DFT results

## α-cristobalite SiO2(101) with 4.9 single silanols per nm², band of the rock of CH3 bonded to N (the 2nd highest in wavenumber of 3 such; one mode per cell) at the reacting site after the step O-H* + Mo(NtBu)2(NMe2)2 → O-Mo(NtBu)2(NMe2)* + HNMe2, 1.6 nm² cell
rev-vdW-DF2 results
remark: not checked against measurements; the product may have lower forms
out-of-plane IR intensity per cell: 1.2 km/mol

## (001) face of silicon (2×1 structure, rest of the surface covered with H), band of the antisymmetric deformation of SiH3 bonded to Ge (2 modes per cell) at the reacting site after the step SiH4(g) → SiH3* + H* (at the two atoms of one dimer (bare Si and bare Ge)), cell covering 2.4 square nanometres
DFT-PBEsol results
remark: not checked against measurements; the product may have lower forms; rough, from few k-points
integrated IR absorption intensity per cell, summed over both in-plane polarisations: 130 km/mol